First-principles data

Crystal, Symmetry, Case, Functional, Remark, Result
B3 aluminum arsenide, -, "complex formed by an interstitial hydrogen atom and a vacancy on the aluminum sublattice, charge -2, C3v symmetry, local vibrational mode: the highest of 2, mainly a stretch of As-H", HSE06 at r²SCAN's lattice, -, harmonic frequency calculated in the 64-atom host supercell with one k-point 2181 cm^-1
β-Ga2O3, C2/m, "Bi on Ga's site, charge +1, spin 1/2, on the Ga site with 6 O at a mean 2.00 Å, about Cs symmetry, nucleus: Ga with 4 O at 1.81 to 1.85 Å, 3.44 Å from the atom with the most spin, mean of 2 alike", HSE, the isotropic part lacks core polarization, ⁶⁹Ga A-tensor eigenvalue of least magnitude 11.6 MHz; middle principal value of A(⁶⁹Ga) by magnitude 11.9 MHz; largest-magnitude principal value of the ⁶⁹Ga hyperfine tensor 17.8 MHz
"hydrogenated amorphous carbon (a-C:H, 36 at.% H, C96H54 cell)", -, "reaction C-C + HBr → C-Br + H-C of one molecule with one C-C bond, one 1.55-Å bond chosen because its product lies low, the C under attack bonded to 1 H and 2 C, the departing C to 1 H and 3 C at 103°, 114° and 117° to that bond", PBE0-D3(BJ) on r²SCAN+rVV10 geometries, the glass is a bond-switching model; the molecule splits at another bond first, theoretical cell bandgap at the Γ point after the reaction 3.45 eV
Si2CN4 (silicon carbodiimide nitride), Aea2, potassium incorporated on the silicon sublattice, DD-RSH-CAM, -, 0–0 transition energy for hole capture starting from charge state -3 3.81 eV; Franck–Condon shift for hole capture at charge -3 1.03 eV; mean phonon energy ħω for hole capture at q = -3 107 meV; classical barrier for nonradiative hole capture in charge state -3 1.89 eV; peak emission energy Eem for hole capture at charge -3 (if radiative) 2.79 eV; photoluminescence linewidth at 300 K for recombination of a valence-band hole with the defect in charge state -3 0.79 eV